With TASK, we obtain for CaLa2Ni4Ga2 in C2/m, No. 12 a density of states N(E) averaged over approximately E_F ± 0.2 eV of 0.560 states/eV per atom.

With r²SCAN, we obtain for indium orthoarsenate in P21/c, No. 14 an avg. NN distance at the In site (6 neighbors) of 2.147 Å.

Calculations on Mg2LaTaO6 in R-3 (at 10 GPa) with DD-RSH-CAM yield a calculated lowest direct band-gap energy E_dir of 7.212 eV and a median photon energy of the optical transitions of 12.09 eV.

Calculations on WCu3 in Pmmn (on the lattice of WNi3) with r²SCAN yield a density of states N(E) averaged over approximately E_F ± 0.4 eV of 0.704 states/eV per atom.

Calculations on PbSn4HgSe6 in P2/m, No. 10 ((010) biaxial strain, ε = +3%) with r²SCAN yield an a of 7.578 Å, a lattice constant b of 4.138 Å, a lattice parameter c of 10.69 Å, a ρ of 6.720 g/cm³, an average nearest-neighbor distance of 2.939 Å and a minimum first-shell distance around Pb of 3.049 Å.

With LDA+U, we obtain for SrNb2O5 in Cmmm, No. 65 a density of states N(E) averaged over approximately E_F ± 0.4 eV of 0.217 states/eV per atom.

With r²SCAN, we obtain for Ba2LaSbO6 in P4/mmm, No. 123 (fixed Ba2TlSbO6 cell) a density of states N(E) averaged over approximately E_F ± 0.2 eV of 0.162 states/eV per atom.

Calculations on perovskite SrBiO3 (+1.5% [100]/[010] shear strain) with B3LYP yield a calculated bandgap energy of 1.85 eV.

Calculations on Fe2Ir3 in C2/m, No. 12 (++− spin pattern) with LDA yield a density of states N(E) averaged over approximately E_F ± 0.4 eV of 1.215 states/eV per atom, a spin polarisation in the vicinity of the Fermi level of -3.66 % and a largest atomic spin magnetic moment of 2.012 μ_B.

With GGA-PBEsol, we obtain for Ag3PSe4 in Pmn21, No. 31 ((001) biaxial strain, ε = -1.5%) a hole effective mass m_h* harmonically averaged over directions of 0.749 m0, an E(ε) − E(0) of 2.927 meV/atom and an avg. in-plane stress (+ = tension) of -1.305 GPa.

Calculations on MgMnH6 in P312 with mTASK (remark: not the ground state) yield a magnetic moment per atom of 0.38 μB/atom.

With GGA-PBEsol, we obtain for GaAlO3 in R3m an a of 3.076 Å, a lattice parameter c of 17.54 Å, a ρ of 5.013 g/cm³ and an average nearest-neighbor distance of 1.888 Å.